DFT results

Compound  System  Functional  Remark  Result
fcc Cu(001) / Ru-terminated CsCl-type RuAl(001) junction  written bottom/top, 13:10 surface unit cells matched, mismatch strain up to 1.7%, each crystal twisted by 15° from the previous one (close-packed rows)  LDA + Landauer transport  the same calculation in r2SCAN missed its lab check on sharp joins of pure metals; an idealized interface; its magnetic state is unsure; a layer is distorted or partly rebuilt; a lower structure may exist  Sharvin-corrected specific resistance 1.07 fΩ m²; mean probability of electron backscattering into the lower Cu for incidence from that side 52.7 %; mean electron reflection probability for incidence from the upper RuAl 58.2 %; Landauer G/A 0.5203 ×10¹⁵ S/m²
intrinsic stacking fault on (1 1 1) with displacement vector 1/6[1 1 -2] in fcc Ir  -  PBEsol + Landauer transport  the same calculation in r2SCAN missed its lab check  Sharvin-corrected specific resistance 0.134 fΩ m²; average probability of electron reflection 20.4 %; Landauer G/A 1.519 ×10¹⁵ S/m²
bcc Mo(110)/fcc Ir(111) interface  most stable of 3 small trial structures, stack order bottom-up, domain matching of 14:15 surface cells, strains within 1.1%, 11° in-plane rotation between close-packed directions, random site exchange of ~25% of atoms between the two interfacial planes  LAK + Landauer transport  the same calculation in r2SCAN missed its lab check on sharp joins of pure metals; the mixing is imposed, and needn't be stable  Sharvin-corrected specific resistance 1.05 fΩ m²; mean probability of electron backscattering into the lower Mo for incidence from that side 49.6 %; mean electron reflection probability for incidence from the upper Ir 69.3 %; Landauer G/A 0.5686 ×10¹⁵ S/m²
bcc Mo(110) / Ti-terminated Mn5Si3-type Ti5Si3(10-10) junction  written bottom/top, 11:2 surface unit cells matched, mismatch strain up to 1.1%, each crystal twisted by 8° from the previous one (close-packed rows)  r²SCAN + Landauer transport  this method missed its lab check on sharp joins of pure metals; an idealized interface  Sharvin-corrected specific resistance 3.14 fΩ m²; mean probability of electron backscattering into the lower Mo for incidence from that side 83.8 %; mean electron reflection probability for incidence from the upper Ti5Si3 33.8 %; Landauer G/A 0.1875 ×10¹⁵ S/m²
[1-100] symmetric tilt grain boundary with boundary plane (11-29) in hcp Ru  -  r²SCAN + Landauer transport  this method missed its lab check; may not be converged  Sharvin-corrected specific resistance 0.696 fΩ m²; average probability of electron reflection 54.9 %; Landauer G/A 0.7887 ×10¹⁵ S/m²
the Σ27 (552)[1-10] symmetric tilt grain boundary in bcc W  -  LAK + Landauer transport  the same calculation in r2SCAN missed its lab check  Sharvin-corrected specific resistance 2.24 fΩ m²; average probability of electron reflection 61.7 %; Landauer G/A 0.2752 ×10¹⁵ S/m²
Σ53 (6-41)[11-2] symmetric tilt grain boundary in CsCl-type IrAl  -  PBEsol + spin-orbit coupling + Landauer transport  the same calculation in r2SCAN missed its lab check on pure metals' clean boundaries; may not be converged  Sharvin-corrected specific resistance 8.03 fΩ m²; average probability of electron reflection 71.2 %; Landauer G/A 0.08867 ×10¹⁵ S/m²
the hcp Ru(0001) / 4 atomic planes of rock-salt HfN(001) / hcp Ru(0001) junction  listed from the bottom up, matched at 5:3:5 surface cells, strained by up to 2.3%, each crystal's close-packed rows turned from the last one's by 14° then 14°  LAK + Landauer transport  the same calculation in r2SCAN missed its lab check on sharp joins of pure metals; an idealized interface  Sharvin-corrected specific resistance 3.58 fΩ m²; average probability of electron reflection 85.9 %; Landauer G/A 0.2402 ×10¹⁵ S/m²
C11b WSi2(110) homojunction with an interfacial chlorine coverage of 7.1 atoms/nm²  stacking from bottom to top, close-packed rows parallel  PBEsol + Landauer transport  the same calculation in r2SCAN missed its lab check on sharp joins of pure metals; an idealized interface; sensitive to the cell, as the crystal has few channels  Sharvin-corrected specific resistance 9.61 fΩ m²; average probability of electron reflection 56.9 %; Landauer G/A 0.05918 ×10¹⁵ S/m²
the (11-22)[1-100] symmetric tilt grain boundary in hcp Os  -  PBEsol + Landauer transport  the same calculation in r2SCAN missed its lab check  Sharvin-corrected specific resistance 0.534 fΩ m²; average probability of electron reflection 42.6 %; Landauer G/A 0.7978 ×10¹⁵ S/m²
asymmetric 48.2° grain boundary (5 -7 1)/(-1 -1 1) (Σ15) in fcc Cu  -  LAK + Landauer transport  the same calculation in r2SCAN missed its lab check  Sharvin-corrected specific resistance 0.236 fΩ m²; mean electron reflection probability for incidence from the (5 -7 1) grain 22.6 %; mean electron reflection probability for incidence from the (-1 -1 1) grain 19.8 %; Landauer G/A 0.8969 ×10¹⁵ S/m²
(111) fcc Rh/(0001) C40 NbSi2 heterojunction  layers bottom-up, 3:1 surface cells, max. strain 1.5%, close-packed directions parallel  r²SCAN + Landauer transport  this method missed its lab check on sharp joins of pure metals; an idealized interface; it has moments that may be an artifact  Sharvin-corrected specific resistance 2.83 fΩ m²; mean probability of electron backscattering into the lower Rh for incidence from that side 89.7 %; mean electron reflection probability for incidence from the upper NbSi2 36.3 %; Landauer G/A 0.2230 ×10¹⁵ S/m²
fcc Cu(111) / Zr-terminated CrB-type ZrSi(010) junction  layers bottom-up, 15:6 surface cells, max. strain 1.5%, close-packed directions parallel  LAK + Landauer transport  the same calculation in r2SCAN missed its lab check on sharp joins of pure metals; an idealized interface  Sharvin-corrected specific resistance 3.99 fΩ m²; mean probability of electron backscattering into the lower Cu for incidence from that side 85.2 %; mean electron reflection probability for incidence from the upper ZrSi 45.9 %; Landauer G/A 0.1643 ×10¹⁵ S/m²
the Ta-terminated rock-salt TaN(111) / fcc Rh(111) junction  listed from the bottom up, matched at 3:4 surface cells, strained by up to 0.1%, each crystal's close-packed rows turned from the last one's by 30°  r²SCAN + Landauer transport  this method missed its lab check on sharp joins of pure metals; an idealized interface; it has moments that may be an artifact  Sharvin-corrected specific resistance 1.00 fΩ m²; average electron reflection probability R from the lower TaN side 61.2 %; mean electron reflection probability for incidence from the upper Rh 70.3 %; Landauer G/A 0.6540 ×10¹⁵ S/m²
the L12 Al3Sc(111) / C54 TiSi2(001) junction  listed from the bottom up, matched at 3:4 surface cells, strained by up to 2.7%, close-packed rows parallel, with a the shortest axis and c the longest  LAK + Landauer transport  the same calculation in r2SCAN missed its lab check on sharp joins of pure metals; an idealized interface  Sharvin-corrected specific resistance 1.96 fΩ m²; average electron reflection probability R from the lower Al3Sc side 52.8 %; mean electron reflection probability for incidence from the upper TiSi2 49.2 %; Landauer G/A 0.2600 ×10¹⁵ S/m²
bcc-Mo(110)/H/bcc-Mo(110) with an interfacial H areal density of 3.6 nm⁻²  stacking from bottom to top, close-packed rows parallel  PBEsol + Landauer transport  the same calculation in r2SCAN missed its lab check on sharp joins of pure metals; an idealized interface  Sharvin-corrected specific resistance 0.0978 fΩ m²; average probability of electron reflection 10.5 %; Landauer G/A 1.072 ×10¹⁵ S/m²
(30-31) TB in TaN (WC structure)  -  r²SCAN + Landauer transport  this method missed its lab check on pure metals' clean boundaries; sensitive to the cell, as the crystal has few channels  Sharvin-corrected specific resistance 75.9 fΩ m²; average probability of electron reflection 72.1 %; Landauer G/A 0.009498 ×10¹⁵ S/m²
(111) TB in NiSi (MnP structure)  -  r²SCAN + Landauer transport  this method missed its lab check on pure metals' clean boundaries  Sharvin-corrected specific resistance 1.55 fΩ m²; average probability of electron reflection 48.6 %; Landauer G/A 0.3141 ×10¹⁵ S/m²
Σ41 (910)[001] symmetric tilt grain boundary in fcc Al  -  r²SCAN + Landauer transport  this method missed its lab check  Sharvin-corrected specific resistance 0.197 fΩ m²; average probability of electron reflection 22.4 %; Landauer G/A 1.136 ×10¹⁵ S/m²
W2N (fcc metal with ordered N in half of its octahedral holes)(001) / bcc W(110) junction  written bottom/top, 3:8 surface unit cells matched, mismatch strain up to 2.3%, each crystal twisted by 8° from the previous one (close-packed rows)  PBEsol + spin-orbit coupling + Landauer transport  the same calculation in r2SCAN missed its lab check on sharp joins of pure metals; an idealized interface; may not be converged; a lower structure may exist  Sharvin-corrected specific resistance 3.42 fΩ m²; average electron reflection probability R from the lower W2N side 70.3 %; mean electron reflection probability for incidence from the upper W 73.0 %; Landauer G/A 0.2092 ×10¹⁵ S/m²
asymmetric 61.9° grain boundary (1 -5 5)/(-7 -1 1) (Σ17) in L12 Al3Sc  -  PBEsol + Landauer transport  the same calculation in r2SCAN missed its lab check on pure metals' clean boundaries; may depend on the cell's size; a form of nearly equal energy has another resistance  Sharvin-corrected specific resistance 1.75 fΩ m²; mean electron reflection probability for incidence from the (1 -5 5) grain 49.8 %; mean electron reflection probability for incidence from the (-7 -1 1) grain 50.5 %; Landauer G/A 0.2859 ×10¹⁵ S/m²
the Σ43 (761)[-111] symmetric tilt grain boundary in fcc Rh  -  LAK + Landauer transport  the same calculation in r2SCAN missed its lab check; a lower structure may exist; may depend on the cell's size  Sharvin-corrected specific resistance 0.269 fΩ m²; average probability of electron reflection 38.7 %; Landauer G/A 1.436 ×10¹⁵ S/m²
D022 Al3Nb(112) / 2.4 O atoms per nm² / D022 Al3Nb(112) junction  lower layer first, close-packed directions parallel, aligned electrodes  r²SCAN + Landauer transport  this method missed its lab check on sharp joins of pure metals; an idealized interface; sensitive to the cell, as the crystal has few channels  Sharvin-corrected specific resistance 7.10 fΩ m²; average probability of electron reflection 41.6 %; Landauer G/A 0.05860 ×10¹⁵ S/m²
fcc Ir(111) / ~15 Å melt-quenched TaN / fcc Ir(111) junction  lowest-energy of 3 small structures, listed bottom→top, close-packed directions aligned, lower and upper leads twinned  PBEsol + Landauer transport  the same calculation in r2SCAN missed its lab check on sharp joins of pure metals; a learned potential made the glass  Sharvin-corrected specific resistance 5.55 fΩ m²; average probability of electron reflection 91.5 %; Landauer G/A 0.1647 ×10¹⁵ S/m²